[r2SCAN+U] Bi2MnPdO6 (space group No. 146): average volume of bismuth atoms by Bader partitioning = 18.1 Å3, average volume of manganese atoms by Bader partitioning = 8.6 Å3, average volume of palladium atoms by Bader partitioning = 11.4 Å3, average volume of oxygen atoms by Bader partitioning = 12.2 Å3
[r2SCAN+rVV10] Th6BCl15 (space group No. 229): average volume of thorium atoms by Bader partitioning = 22.3 Å3, average volume of boron atoms by Bader partitioning = 20.4 Å3, average volume of chlorine atoms by Bader partitioning = 33.1 Å3
[r²SCAN] Ag3BO3 (space group No. 155): average volume of silver atoms by Bader partitioning = 18.0 Å3, average volume of boron atoms by Bader partitioning = 1.6 Å3, average volume of oxygen atoms by Bader partitioning = 12.7 Å3
[r²SCAN] SrRhCu2 (space group No. 59): average volume of strontium atoms by Bader partitioning = 20.2 Å3, average volume of rhodium atoms by Bader partitioning = 25.4 Å3, average volume of copper atoms by Bader partitioning = 16.9 Å3
[r2SCAN+U+rVV10] NiRe2O8·4H2O (space group No. 2): average volume of nickel atoms by Bader partitioning = 8.7 Å3, average volume of rhenium atoms by Bader partitioning = 11.1 Å3, average volume of oxygen atoms by Bader partitioning = 16.8 Å3, average volume of hydrogen atoms by Bader partitioning = 1.8 Å3
[r²SCAN] LiAu2 (space group Cmcm): average volume of lithium atoms by Bader partitioning = 3.4 Å3, average volume of gold atoms by Bader partitioning = 22.5 Å3
[r²SCAN] Ta4GeSi (space group No. 124): average volume of tantalum atoms by Bader partitioning = 16.3 Å3, average volume of germanium atoms by Bader partitioning = 17.2 Å3, average volume of silicon atoms by Bader partitioning = 15.8 Å3
[r²SCAN] K3La2PrO6 (space group No. 12): average volume of potassium atoms by Bader partitioning = 20.0 Å3, average volume of lanthanum atoms by Bader partitioning = 19.4 Å3, average volume of praseodymium atoms by Bader partitioning = 18.2 Å3, average volume of oxygen atoms by Bader partitioning = 17.4 Å3
[r²SCAN] Ni3Zn2In (space group No. 123): average volume of nickel atoms by Bader partitioning = 12.6 Å3, average volume of zinc atoms by Bader partitioning = 11.4 Å3, average volume of indium atoms by Bader partitioning = 15.9 Å3
[r²SCAN] Eu3Rh (space group No. 62): average volume of europium atoms by Bader partitioning = 28.8 Å3, average volume of rhodium atoms by Bader partitioning = 37.0 Å3
[r²SCAN] Sr2Cu4ZnGe3 (space group No. 115): average volume of strontium atoms by Bader partitioning = 17.9 Å3, average volume of copper atoms by Bader partitioning = 16.4 Å3, average volume of zinc atoms by Bader partitioning = 16.6 Å3, average volume of germanium atoms by Bader partitioning = 21.7 Å3
[r²SCAN] La6CoRuSn2 (space group No. 139): average volume of lanthanum atoms by Bader partitioning = 26.2 Å3, average volume of cobalt atoms by Bader partitioning = 19.6 Å3, average volume of ruthenium atoms by Bader partitioning = 24.9 Å3, average volume of tin atoms by Bader partitioning = 52.5 Å3